DFT results

Calculations on the (11-20) face of SnPb₃S₃Se in R3m (d_slab = 10.4 Å) with HSE06 (remark: doubtful: the cell's symmetry or starting geometry may have kept it from a lower structure) yield an E_vac − E_VBM of 4.7 eV.
Calculations on the (100) surface of InAlO3 in Pnma (10.5 Å film) with HSE06 yield an E_vac − E_VBM of 7.7 eV.
With HSE06, we obtain for the (100) face of Rb₂Cs₂OAt₂ in I4/mmm (d_slab = 8.5 Å) an E_vac − E_VBM of 3.4 eV.
Calculations on the (0001) surface of Ti3AsSe3 in P63/m (7.0 Å film) with HSE06 (remark: doubtful: this k-mesh is coarse for a metal) yield an E_vac − E_VBM of 4.8 eV.
Calculations on the (010) face of MgHg₄Te₅ (magnesium mercury telluride) in R3m (d_slab = 6.9 Å) with AM05 (remark: doubtful: the cell's symmetry or starting geometry may have kept it from a lower structure) yield an E_vac − E_VBM of 5.0 eV.
With HSEsol, we obtain for the (11-20) face of KPrTe₂ (potassium praseodymium telluride) in R-3m (d_slab = 4.6 Å) (remark: doubtful: this k-mesh is coarse for a metal) an E_vac − E_VBM of 5.5 eV.
Calculations on the (001) surface of Bi2SSe2 in Pnma (17.3 Å film) with r2SCAN yield an E_vac − E_VBM of 5.5 eV.
Calculations on the (010) face of CdZn₂O₃ (cadmium zinc oxide) in Cc (d_slab = 5.0 Å) with r2SCAN+D4 yield an E_vac − E_VBM of 5.4 eV.
With HSEsol, we obtain for the (100) face of RbGdTe₄ (rubidium gadolinium telluride) in P4/nbm (d_slab = 13.5 Å) an E_vac − E_VBM of 4.9 eV.
With r2SCAN, we obtain for the (010) face of Pb₃SSe₂ in P2₁/m (d_slab = 8.5 Å) an E_vac − E_VBM of 4.8 eV.
With PBEsol, we obtain for the (110) face of cubic Li₂S (d_slab = 10.1 Å) an E_vac − E_VBM of 5.4 eV.
With r2SCAN, we obtain for the (11-20) face of CdTlAsBr₆ in P312 (d_slab = 3.5 Å) an E_vac − E_VBM of 6.7 eV.